Calculated properties

Q: What does r2SCAN+SOC give for Mg$_{3}$Ir$_{2}$PtIn$_{3}$(10$\bar{1}$0) surface [P$\bar{6}$2m] (13.2 Å film) (remark: doubtful: it includes the strain energy of another functional's geometry)?
A: The surface formation energy is 1.2 J m⁻².

Q: What does PET-OMat-S (machine-learned potential) give for the (110) surface of VRh2Ga [P4/mmm] (7.9 Å film)?
A: The surface formation energy is 1.9 J m⁻².

Task: estimate the HSE06 hybrid DFT result for La$_{4}$CoBi$_{2}$(100) surface [I4/mmm] (12.4 Å film) (remark: doubtful: it includes the strain energy of another functional's geometry).
Answer: surface formation energy 0.7 J m⁻²

Task: estimate the r2SCAN meta-GGA result for Au$_{2}$Sn(101) surface [I4/mmm] (10.2 Å film).
Answer: surface formation energy 0.6 J m⁻²

Q: What does MACE-MPA-0 (machine-learned potential) give for the (001) surface plane of BiInO$_{3}$ (bismuth indate) [Pnma] (8.4 Å film)?
A: The surface formation energy is 0.7 J m⁻².

Task: estimate the GGA-PBEsol result for AuCu$_{2}$(110) surface [I4/mmm] (4.3 Å film).
Answer: surface formation energy 1.3 J m⁻²

Task: estimate the GGA-PBEsol result for the Ag1 Nb1 Rb2 Se4 (100) surface [Fddd] (t_film = 7.5 Å).
Answer: surface formation energy 0.9 J m⁻²

Task: estimate the HSE06 hybrid DFT result for the (101) surface of Mg5IrPd4 [P4/mmm] (9.3 Å film) (remark: doubtful: it includes the strain energy of another functional's geometry).
Answer: surface formation energy 1.7 J m⁻²

Q: What does PET-OMAD-S (machine-learned potential) give for BaCa$_{3}$Ge$_{2}$(110) surface [Pmc2$_{1}$] (8.6 Å film)?
A: The surface formation energy is 0.6 J m⁻².

Q: What does r2SCAN meta-GGA give for the (100) surface of SrZn2InGa [I4mm] (4.4 Å film)?
A: The surface formation energy is 0.9 J m⁻².

Task: estimate the rev-vdW-DF2 result for the (010) surface of BaAuSbSe3 [P21/m] (8.1 Å film) (remark: doubtful: it includes the strain energy of another functional's geometry).
Answer: surface formation energy 0.3 J m⁻²

Task: estimate the PET-MAD-S 1.6 (machine-learned potential) result for LuTlPo$_{2}$(11$\bar{2}$0) surface [R$\bar{3}$m] (13.2 Å film).
Answer: surface formation energy 0.5 J m⁻²

Q: What does PET-MAD-S 1.6 (machine-learned potential) give for FrZnI$_{3}$(010) surface [Cmc2$_{1}$] (14.7 Å film)?
A: The surface formation energy is 0.1 J m⁻².

Task: estimate the PBEsol+U result for Li$_{3}$UO$_{4}$(100) surface [I4/mmm] (4.4 Å film).
Answer: surface formation energy 0.6 J m⁻²

Task: estimate the GGA-PBEsol result for the (11-20) surface of Hg2Zn2SeTe3 [P3m1] (6.6 Å film).
Answer: surface formation energy 0.2 J m⁻²

Q: What does rMS-RPBEl give for CaMgAuIn(110) surface [C2/m] (12.4 Å film) (remark: doubtful: it includes the strain energy of another functional's geometry)?
A: The surface formation energy is 0.9 J m⁻².

Q: What does r2SCAN meta-GGA give for the (100) surface of YPd2Ge2 [I4/mmm] (4.2 Å film)?
A: The surface formation energy is 1.3 J m⁻².

Task: estimate the DFT-LDA result for La$_{2}$SbO$_{2}$(101) surface [I4/mmm] (11.5 Å film) (remark: doubtful: it includes the strain energy of another functional's geometry).
Answer: surface formation energy 0.8 J m⁻²

Q: What does PET-OMAD-S (machine-learned potential) give for LaYPt$_{2}$(010) surface [Amm2] (3.8 Å film)?
A: The surface formation energy is 1.1 J m⁻².

Task: estimate the rev-vdW-DF2 result for the (100) surface plane of BaAl$_{2}$S$_{4}$ (barium aluminum sulfide) [P4/nbm] (3.8 Å film) (remark: doubtful: it includes the strain energy of another functional's geometry).
Answer: surface formation energy 0.4 J m⁻²

Q: What does DFT-LDA give for CsBiSTe(11$\bar{2}$0) surface [R3m] (10.9 Å film) (remark: doubtful: it includes the strain energy of another functional's geometry)?
A: The surface formation energy is 0.4 J m⁻².

Task: estimate the r2SCAN+SOC result for the (11-20) surface of CaPb2Te3 [P-3m1] (11.3 Å film) (remark: doubtful: it includes the strain energy of another functional's geometry).
Answer: surface formation energy 0.5 J m⁻²

Task: estimate the PBEsol+D3(BJ) result for MgZnS$_{2}$(110) surface [I$\bar{4}$2d] (9.8 Å film) (remark: doubtful: it includes the strain energy of another functional's geometry).
Answer: surface formation energy 0.8 J m⁻²

Q: What does HSE06 hybrid DFT give for AgCu$_{9}$(101) surface [P4/mmm] (10.2 Å film) (remark: doubtful: it includes the strain energy of another functional's geometry)?
A: The surface formation energy is 1.4 J m⁻².